Formula, System, Method, Remark, Arrhenius-form activation energy for release of the gaseous product from the surface at 250 °C [eV], log10(k_des/s⁻¹) of the gaseous product at 250 °C
a-SiO2 (4.1 OH/nm²), "reaction C10H23OSi* + H* → C10H24OSi at a full inhibitor layer of (dimethylamino)dimethyl(octyl)silane (bound by SiMe2(nOct)(NMe2) + H* → SiC10H23* + C2H7N; 2.8 per nm²), supercell area of 1.45 nm²", transition-state theory on optB88-vdW//r²SCAN+rVV10, r2SCAN+rVV10 missed its lab check on layers' densities and losses; one patch of a glass that a learned potential made; the slab has a lower form; with estimated vibrations, 1.52, 4.8
amorphous HfO2 with 6.7 OH per nm², "reaction [C2H5O]* + Hf(NEtMe)4 → NEtMe* + [C2H5O]Hf(NEtMe)3 (Hf(NEtMe)4 = tetrakis(ethylmethylamido)hafnium) at a full inhibitor layer of ethanol (bound by EtOH + OH* → C2H5O* + H2O; 5.9 per nm²), less one molecule per cell,, 1.19 nm² cell, gas at 10 Pa", transition-state theory on HSE06-D3(BJ)//r²SCAN+rVV10, not checked against measurements; one patch of a glass that a learned potential made; the separated products may be too high; with estimated vibrations, 0.90, 10.8
a-Si3N4 with 4.3 NH2/nm² and 4.3 NH/nm², "reaction N-H* + Si(NCO)4 → N-Si(NCO)3* + HNCO, 1.16 nm² supercell, gas pressure 10 Pa", transition-state theory on HSE06-D3(BJ)//r²SCAN+rVV10, not checked against measurements; its edge-sharing tetrahedra may be unusually reactive; one patch of a glass that a learned potential made; the slab has a lower form, 0.49, 11.6
w-CoO(0001) with a bridging OH density of 5.7 × 10¹⁴ cm⁻² (Co native oxide model), "reaction O-H* + SiMe2(NMe2)2 → O-SiMe2(NMe2)* + HNMe2 (SiMe2(NMe2)2 = bis(dimethylamino)dimethylsilane), 1.40 nm² supercell, gas pressure 10 Pa", transition-state theory on optB88-vdW//r²SCAN+rVV10, not checked against measurements; this method nearly closes the oxide's gap; with estimated vibrations, 0.40, 12.5